Calculated properties

Calculations on a surface Cu atom (bonded to O, and to Cl of the adsorbate; 0.6 Å below the adsorbate-free surface's top heavy atom) beside reacted SiHCl3 (split into Cl2HSi (on Cu and O) and Cl (on Cu)) on bare Cu2O(111) (coverage 0.81 per nm²) with r2SCAN+rVV10 (remark: another termination may be more stable; the surface is metastable, as it has a lower form; includes a rearrangement of the slab; other products may be lower) yield a bond length Cu-O of 1.89 Å and a bond length Cu-Cl (to the adsorbate) of 2.24 Å.